| Formula | Symmetry | Case | Functional | Calculated E<sub>g</sub> [eV] | experimental value |
|---|---|---|---|---|---|
| β-ZrSi | Cmcm | -0.75% biaxial strain in the (010) plane | GGA-PBE | 0.00 | unstrained ZrSi (phase not stated): band gap 0 eV (metallic, no gap) |